tetragonal Hf2PtV (space group P4/mmm) by r2SCAN → shortest Hf–V bond length 2.86 angstrom, shortest Hf–Pt bond length 2.87 angstrom